compound	space group	system	theory	isotropic ¹³C hyperfine coupling a [MHz]	axial ¹³C hyperfine coupling b (A∥ = a + 2b) [MHz]	net spin on the atom (in its Voronoi cell) [electrons]
4H-carborundum	P6_3mc	magnesium–titanium complex (Mg(Si)–Ti(Si)), 4H polytype, charge -1, spin 1/2, on the quasi-cubic site of Si and the quasi-cubic site of Si, about C1 symmetry, nucleus: C with 4 Si at 1.88 to 1.90 Å, 2.88 Å from the atom with the most spin	PBEsol on HSE06 geometries	8.90	6.13	0.057
cubic diamond (carbon)	-	magnesium-vacancy complex (Mg(C)–V(C)), charge -3, spin 1/2, about Ci symmetry, nucleus: C with 4 C at 1.53 to 1.55 Å, 2.42 Å from the atom with the most spin, mean of 4 alike	DD-PBE0 on HSE06 geometries	8.74	1.68	0.012